compound; system; theory; remark; Fermi level, counted upwards from the conduction band minimum, at which the ion takes two electrons and parts into a neutral O vacancy and a distant ion (charge +1) [eV]
F_O defect in amorphous InGaZnO4 with a low mass density of 5.53 g cm⁻³; original O-site coordination: 1 Ga + 3 In at 1.90, 2.25, 2.25 and 2.32 Å, respectively; HISS; "a learned potential made the glass; not checked against measurements; one site in one model"; -0.78